With MS2, we obtain for CCa6O2Si [Fm-3m, #225] (remark: doubtful: it includes the strain energy of another functional's geometry) an energy of mixing from Ca3SiO and Ca3CO in the Pm-3m structure of 14.26 meV/atom.